First-principles data

crystal, space group, system, theory, remark, formation enthalpy [eV/atom], measured
BaSiS₃, C2/m, -, r2SCAN, -, -1.56, -
Ag₂In₂STe₂Se, C2, -, vdW-DF2, -, -0.37, -
MoPt₅, Cmmm, -, r2SCAN, -, -0.21, -
Ca4Mg, I4/m, -, PET-OMAD-S (machine-learned potential), -, -0.02, -
Ru₅Co₇, P3m1, -, PBEsol, -, 0.12, -
Y₂C, P3̄m1, -, r2SCAN+SOC, doubtful: it includes the strain energy of another functional's geometry, -0.44, -
AuAg2In, P-3m1, -, HSE06, doubtful: it includes the strain energy of another functional's geometry, 0.00, -
NbCu2, I4/mmm, -, BEEF-vdW, doubtful: it includes the strain energy of another functional's geometry, 0.09, -
Hf₂Ni₃CuAl₂, P3m1, -, r2SCAN, -, -0.59, -
HfTiV₂O₈, Pm, -, PBEsol, -, -2.73, -
Bi2Sb4SeTe8, Cm, "sheet, 1 layer", rev-vdW-DF2, -, -0.10, -
Pt2Ni2Cu3Ru, I4mm, -, rVV10, doubtful: it includes the strain energy of another functional's geometry, 0.14, -
Ti₆CSb₂, Fm3̄m, -, r2SCAN+D3(BJ)+SOC, doubtful: it includes the strain energy of another functional's geometry, -0.60, -
FeGa, R3̄m, -, vdW-DF2, doubtful: it includes the strain energy of another functional's geometry, 0.06, -
Au4Ag3, Immm, -, LDA, doubtful: it includes the strain energy of another functional's geometry, -0.03, -
Cs2ScCoBr6, P-3m1, -, LDA, doubtful: it includes the strain energy of another functional's geometry, -1.77, -
Co₂ZrTi₂Ge₄, C2/m, -, PBEsol, -, -0.62, -
K₂YScTe₈, P422, -, MS1, -, -0.98, -
RuIr₂Co₂, R3̄m, -, PBEsol, -, 0.12, -
CdSnAsSb, Cc, -, HSE06, doubtful: it includes the strain energy of another functional's geometry, -0.14, -
Ir₄SbAs₃Te₄, P1, -, HSE06, doubtful: two programs disagree under PBEsol, -0.63, -
Li2CdSiTe4, I-42m, -, HSE06, -, -0.64, -
Tl5Br4I, C2/m, -, PBEsol, -, -0.86, -
TiWCoRu₅Al₄, Pmm2, -, BEEF-vdW, doubtful: it includes the strain energy of another functional's geometry, -0.60, -
Fe₅Pt₄Ni, Pmmm, -, optPBE-vdW, doubtful: it includes the strain energy of another functional's geometry, -0.15, -
Cs₃TlCd₂Ti₂O₈, P4̄, -, MACE-MPA-0 (machine-learned potential), -, -2.06, -
BeO, F-43m, -, LAK, doubtful: it includes the strain energy of another functional's geometry, -2.97, "BeO (wurtzite, P63mc): formation enthalpy -608 kJ/mol"
CaMg₂S₃, P3̄m1, -, PBEsol, -, -1.72, -
Hf₃Se₂, I4/mmm, "free-standing 2D crystal, 1L", optB86b-vdW, doubtful: it includes the strain energy of another functional's geometry, -0.88, -
AlBiO3, C2/m, -, HSE06, -, -2.10, -
MgZn₂SSe₂, I4̄m2, -, HSE06, -, -1.06, -
Sc₈Hf₂Zr, P1̄, -, HSE06, doubtful: it includes the strain energy of another functional's geometry, 0.07, -